DFT results

formula & case & theory & remark & result \\
\hline
the reaction cyclo[CH2CH2CH2CHCH]* → cyclo[CH2CH2CHCHCH]* + H* on Al-terminated Ni2Al3(10-11) & - & RPBE//rev-vdW-DF2 & not checked against measurements & surface reaction energy ΔE, each adsorbate in its own cell 0.11 eV \\
reaction Ir(C2H4)2(Cp)* + H* → Ir(C2H4)2* + CpH* on Ir(100) & - & r2SCAN+rVV10//rev-vdW-DF2 & this method puts whole depositions too far uphill; a bond is so stretched that an adsorbate may be little more than its pieces & surface reaction energy ΔE, each adsorbate in its own cell -3.61 eV \\
reaction Hf(N(CH3)2)Cp(NH)* → Hf(HN(CH3)2)CpN* on Hf/N-terminated HfN(100) & - & r2SCAN+rVV10//rev-vdW-DF2 & this method puts whole depositions too far uphill & surface reaction energy ΔE, each adsorbate in its own cell 2.22 eV \\
elementary step CH2N(CH2)CH2* → CH2NCH2* + CH2* over Al/Cu-terminated η2-CuAl(001) with lattice axes ordered b < c < a & - & r2SCAN+rVV10//rev-vdW-DF2 & not checked against measurements & surface reaction energy ΔE, each adsorbate in its own cell -0.37 eV \\
the reaction HCOOH* → CHOH* + O* on Mo(110) precovered with 3.6 PF3 per nm² & 1.12 nm² cell & optB88-vdW//rev-vdW-DF2 & not checked against measurements & surface reaction energy ΔE, each adsorbate in its own cell -1.19 eV \\
clean 2×1 surface of pseudomorphic Si0.75Ge0.25(001) with the Si in-plane lattice parameter (in-plane strain −1.0%) & reaction Sn (adatom) + Si (top layer) → Sn (top layer) + Si (adatom) (an adatom's exchange into the top layer), 2.36 nm² cell & RPBE//r2SCAN+rVV10 & not checked against measurements; one random arrangement of the alloy & E_rxn 0.25 eV \\
the reaction RhO(CH2CHCHCH2)* → Rh(CH2CHCHCH2)* + O* on Rh(100) & - & RPBE//rev-vdW-DF2 & this method puts whole depositions too far uphill & surface reaction energy ΔE, each adsorbate in its own cell -0.18 eV \\
elementary step CH3CH2CH2CH2* → CH3CH2CH2CH* + H* on the Si-terminated (210) surface of TiSi (cell with b < c < a) & - & RPBE//rev-vdW-DF2 & not checked against measurements & surface reaction energy ΔE, each adsorbate in its own cell 0.00 eV \\
reaction Ru(CH2CHCHCH2)(PhEt)* → Ru(PhEt)* + CH2CHCHCH2* on Ru(0001) & PhEt: ethylbenzene & optB88-vdW//rev-vdW-DF2 & this method puts whole depositions too far uphill; a bond is so stretched that an adsorbate may be little more than its pieces & surface reaction energy ΔE, each adsorbate in its own cell -0.70 eV \\
2×1-reconstructed Si0.5Ge0.5(100) surface, one F per dimer atom & etch step (*Ge)(*Si)(*SiF)GeF + F(g) → (*Si)(*SiF)GeF2 + *Ge• (F• breaking the Ge-Ge back bond), at a site where one Ge atom starts bonded to F at 1.74, Si at 2.40, Si at 2.47, Ge at 2.44 Å, 1.22 nm² cell & rev-vdW-DF2//r2SCAN+rVV10 & not checked against measurements; its electronic state is in doubt; one random arrangement of the alloy & reaction energy from the separated reactants to the product -3.29 eV \\
F-terminated α-Al2O3(0001) (15.3 F/nm²) & ligand transfer F* + B(CH3)3 → CH3* + BF(CH3)2, which hands CH3 to a top Al atom (originally bonded to 3 O and 3 F), 1.37 nm² cell & ωB97M-V//r2SCAN+rVV10 & not checked against measurements; a surface atom is also pulled from its site; the product has a lower form & ΔE (separated reactants → separated products) 2.56 eV; reaction energy of the product desorption step 0.65 eV \\
the reaction Ta(CH3O)N* + H* → TaN* + CH3OH* on N-terminated ε-TaN(10-11) & - & rev-vdW-DF2 & this method puts whole depositions too far uphill & surface reaction energy ΔE, each adsorbate in its own cell 1.90 eV \\
hydroxylated monoclinic ZrO2(-111) with 4.5×10¹⁴ cm⁻² bridging OH groups & reaction O-H* + TaCl5 → O-TaCl4* + HCl (first ligand exchange), 1.33 nm² cell & RPBE//r2SCAN+rVV10 & not checked against measurements & energy of the separated products relative to the separated reactants -0.89 eV; reaction energy at the most stable site found, from separated reactants to separated products -0.82 eV \\
Co(acac)3* → Co(acac)2* + acac* on Co(0001) & acac: acetylacetonate & rev-vdW-DF2 & this method puts whole depositions too far uphill & surface reaction energy ΔE, each adsorbate in its own cell -0.54 eV \\
Ge(111), with one F on each top Ge atom & etch step (*Ge)2GeF2 + H(g) → (*Ge)GeHF2 + *Ge• (H• breaking the Ge-Ge back bond; once the site has reacted with 1 F2), 1.25 nm² cell & r2SCAN+rVV10 & not checked against measurements; an adsorbed atom starts beneath the surface & reaction energy from separated reactants to product -1.39 eV; reaction energy at the most favourable site found (product relative to separated reactants) -1.59 eV \\
anatase TiO2(001) ALD starting surface with 4.7 terminal hydroxyls (OH) per nm² & reaction O-H* + TiCp(NMe2)3 → O-Ti(NMe2)3* + CpH (first ligand exchange), 1.28 nm² cell & rev-vdW-DF2//r2SCAN+rVV10 & not checked against measurements & energy of the separated products relative to the separated reactants -0.64 eV; reaction energy at the most stable site found, from separated reactants to separated products -0.93 eV \\
SiClF2* scission to SiClF* + F* on Si-terminated ZrSi2 (021) (axis convention c < a < b) & - & RPBE//rev-vdW-DF2 & not checked against measurements & surface reaction energy ΔE, each adsorbate in its own cell -0.09 eV \\
the reaction SiCl2CH3* → CH3* + SiCl2* on W(110) & - & optB88-vdW//rev-vdW-DF2 & not checked against measurements & surface reaction energy ΔE, each adsorbate in its own cell 0.09 eV \\
amorphous SiO2 surface with 1.4 free OH/nm² & etch step (*O)3SiF + HF(g) + NH3(g) → (*O)2SiF2 + *OH + NH3(g) (HF breaking the Si-O back bond, with NH3 as the proton's relay), at the Si that starts bonded to F at 1.58, O at 1.62, O at 1.64 and O at 1.66 Å, whose 1.66 Å bond breaks, 1.45 nm² cell & HSE06-D3(BJ)//r2SCAN+rVV10 with a ωB97M-V cluster correction & not checked against measurements; one patch of a glass that a learned potential made; one site of one small amorphous model; other bonds change too; the surface is metastable, as it has a lower form & ΔE_rxn with reactants and products at infinite separation -1.89 eV; energy required to desorb the volatile reaction product 0.53 eV \\
reaction C2* → 2 C* on Ru/Si-terminated CsCl-type RuSi(110) precovered with 12.3 Si per nm² & 0.97 nm² cell & rev-vdW-DF2 & not checked against measurements; the surface itself rearranges & surface reaction energy ΔE, each adsorbate in its own cell 0.08 eV \\
otherwise H-covered 3C-SiC(001)-2×1 & reaction SiHCl(g) → SiHCl* (addition to dangling bonds; the Si atom bridges the two sites) at the two atoms of one dimer (bare Si and bare Si), 1.52 nm² cell & rev-vdW-DF2//r2SCAN+rVV10 & not checked against measurements; other bonds change too; the product isn't quite the equation's & reaction energy relative to the separated reactants -3.25 eV \\
dimerized Si(100)-(2×1) with one terminal Si-F bond per dimer atom & etch step (*Si)2(*SiF)SiF + NF3(g) → (*Si)(*SiF)SiF2 + *Si(NF2) (NF3 breaking the Si-Si back bond), 1.18 nm² cell & rev-vdW-DF2//r2SCAN+rVV10 & not checked against measurements; other bonds change too & reaction energy from separated reactants to product -1.74 eV \\
fluorinated (010)-oriented beta-phase Ga2O3, fluorine areal density 11.6×10¹⁴ cm⁻² & ligand transfer F* + AlCl(CH3)2 → CH3* + AlFCl(CH3), which hands CH3 to a top Ga atom (originally bonded to 3 F and 2 O; already with 1 CH3 in place of as many F), 1.37 nm² cell & RPBE//r2SCAN+rVV10 & not checked against measurements; the ligand ends on another atom; the surface is metastable, as it has a lower form & reaction energy from the most strongly bound state found to the separated products 0.43 eV \\
WO2Cl* dissociation into WO2* and Cl* on the Si-terminated (112) surface of tetragonal WSi2 with 12.9 preadsorbed O atoms per nm² & 1.24 nm² cell & RPBE//rev-vdW-DF2 & this method puts whole depositions too far uphill; the surface itself rearranges; the layer rearranges into a higher form than its reference, and a lower one may exist; may include a further rebuilding of the surface & surface reaction energy ΔE, each adsorbate in its own cell -0.05 eV \\